Computed values

When Ga2 Ge1 Ni5 in I4/mmm is calculated with r²SCAN, the interband contribution to ε_2 at 0.5 eV is 59, the interband contribution to ε_2 at 0.75 eV is 69, the interband contribution to ε_2 at 1 eV is 65, the interband contribution to ε_2 at 1.25 eV is 43, the interband contribution to ε_2 at 1.5 eV is 28 and the interband contribution to ε_2 at 2 eV is 16.
When SrInBi4 in Cmcm is calculated with r2SCAN+rVV10, the interband contribution to ε_2 at 3 eV is 8.1 and the interband contribution to ε_2 at 5 eV is 5.1.
We ran r²SCAN on Ag1 Ca6 Pd1 in I4/mmm and found that its interband contribution to ε_2 at 3 eV is 2.9 and its interband contribution to ε_2 at 5 eV is 2.9.
When Ni1 Rh1 Zn6 in Fmmm is calculated with r²SCAN, the interband contribution to ε_2 at 0.5 eV is 93, the interband contribution to ε_2 at 0.75 eV is 49, the interband contribution to ε_2 at 1 eV is 33, the interband contribution to ε_2 at 1.25 eV is 24, the interband contribution to ε_2 at 1.5 eV is 18 and the interband contribution to ε_2 at 2 eV is 14.
When Al2 Ga1 Ni5 in Cmmm is calculated with r²SCAN, the interband contribution to ε_2 at 3 eV is 8.8 and the interband contribution to ε_2 at 5 eV is 11.
When Ag3 Sc2 Se6 Sn1 in C2/m is calculated with r²SCAN, the interband contribution to ε_2 at 3 eV is 9.0 and the interband contribution to ε_2 at 5 eV is 9.4.
When Ca2 Ge1 Zn3 in Fmmm is calculated with r²SCAN, the interband contribution to ε_2 at 0.5 eV is 31, the interband contribution to ε_2 at 0.75 eV is 43, the interband contribution to ε_2 at 1 eV is 37, the interband contribution to ε_2 at 1.25 eV is 30, the interband contribution to ε_2 at 1.5 eV is 25 and the interband contribution to ε_2 at 2 eV is 19.
When Ge2 Mg1 Sc1 in P4/mmm is calculated with r²SCAN, the interband contribution to ε_2 at 0.5 eV is 48, the interband contribution to ε_2 at 0.75 eV is 50, the interband contribution to ε_2 at 1 eV is 37, the interband contribution to ε_2 at 1.25 eV is 31, the interband contribution to ε_2 at 1.5 eV is 20 and the interband contribution to ε_2 at 2 eV is 16.
We ran r²SCAN on antiperovskite MgNi3C and found that its interband contribution to ε_2 at 0.5 eV is 64, its interband contribution to ε_2 at 0.75 eV is 53, its interband contribution to ε_2 at 1 eV is 30, its interband contribution to ε_2 at 1.25 eV is 16, its interband contribution to ε_2 at 1.5 eV is 12 and its interband contribution to ε_2 at 2 eV is 15.
We ran r²SCAN on Pd2 Sc3 Zn1 in P4/mmm and found that its interband contribution to ε_2 at 0.5 eV is 60, its interband contribution to ε_2 at 0.75 eV is 45, its interband contribution to ε_2 at 1 eV is 25, its interband contribution to ε_2 at 1.25 eV is 15, its interband contribution to ε_2 at 1.5 eV is 13 and its interband contribution to ε_2 at 2 eV is 7.7.
We ran r²SCAN on Ca3 Ge4 Mg4 in Immm and found that its interband contribution to ε_2 at 3 eV is 21 and its interband contribution to ε_2 at 5 eV is 5.3.
When S3 Te4 Y8 Zn1 in R-3m is calculated with r2SCAN+rVV10, the interband contribution to ε_2 at 0.5 eV is 43, the interband contribution to ε_2 at 0.75 eV is 25, the interband contribution to ε_2 at 1 eV is 18, the interband contribution to ε_2 at 1.25 eV is 13, the interband contribution to ε_2 at 1.5 eV is 14 and the interband contribution to ε_2 at 2 eV is 7.2.
We ran r²SCAN on CaLa3Zn2 in P4/mmm and found that its interband contribution to ε_2 at 3 eV is 6.5 and its interband contribution to ε_2 at 5 eV is 5.5.
We ran r²SCAN on Hf3 Sb3 Ti2 in P6_3/mcm and found that its interband contribution to ε_2 at 0.5 eV is 58, its interband contribution to ε_2 at 0.75 eV is 39, its interband contribution to ε_2 at 1 eV is 32, its interband contribution to ε_2 at 1.25 eV is 28, its interband contribution to ε_2 at 1.5 eV is 22 and its interband contribution to ε_2 at 2 eV is 18.
When η2-CuAl in C2/m is calculated with r²SCAN, the interband contribution to ε_2 at 0.5 eV is 35, the interband contribution to ε_2 at 0.75 eV is 23, the interband contribution to ε_2 at 1 eV is 17, the interband contribution to ε_2 at 1.25 eV is 15, the interband contribution to ε_2 at 1.5 eV is 16 and the interband contribution to ε_2 at 2 eV is 19.
When Ga3 Mg2 Rh2 in C2/m is calculated with r²SCAN, the interband contribution to ε_2 at 3 eV is 12 and the interband contribution to ε_2 at 5 eV is 6.7.
When ordered RuGa0.75Al0.25 in Pmmm is calculated with r²SCAN, the interband contribution to ε_2 at 3 eV is 11 and the interband contribution to ε_2 at 5 eV is 5.5.
When Ga2 Ni1 in I4/mmm is calculated with r²SCAN, the interband contribution to ε_2 at 3 eV is 17 and the interband contribution to ε_2 at 5 eV is 8.8.
When As1 Ba2 Pt6 Zn1 in C2/m is calculated with r²SCAN, the interband contribution to ε_2 at 0.5 eV is 29, the interband contribution to ε_2 at 0.75 eV is 25, the interband contribution to ε_2 at 1 eV is 22, the interband contribution to ε_2 at 1.25 eV is 20, the interband contribution to ε_2 at 1.5 eV is 19 and the interband contribution to ε_2 at 2 eV is 20.
We ran r²SCAN on Au1 Pt1 Ti2 in P4/mmm and found that its interband contribution to ε_2 at 0.5 eV is 67, its interband contribution to ε_2 at 0.75 eV is 40, its interband contribution to ε_2 at 1 eV is 28, its interband contribution to ε_2 at 1.25 eV is 29, its interband contribution to ε_2 at 1.5 eV is 23 and its interband contribution to ε_2 at 2 eV is 17.
We ran r²SCAN on Ga1 Mg3 Y3 Zn2 in P-62m and found that its interband contribution to ε_2 at 3 eV is 7.9 and its interband contribution to ε_2 at 5 eV is 6.4.
We ran r²SCAN on Cu2ZnSnSe4 in I-42m and found that its interband contribution to ε_2 at 3 eV is 3.3 and its interband contribution to ε_2 at 5 eV is 6.9.
When Ba1 C1 Ga2 Ru2 in P4/mmm is calculated with r²SCAN, the interband contribution to ε_2 at 3 eV is 12 and the interband contribution to ε_2 at 5 eV is 5.7.
When Ba2Ag5Ga4 in C2/m is calculated with r²SCAN, the interband contribution to ε_2 at 0.5 eV is 54, the interband contribution to ε_2 at 0.75 eV is 45, the interband contribution to ε_2 at 1 eV is 31, the interband contribution to ε_2 at 1.25 eV is 23, the interband contribution to ε_2 at 1.5 eV is 21 and the interband contribution to ε_2 at 2 eV is 18.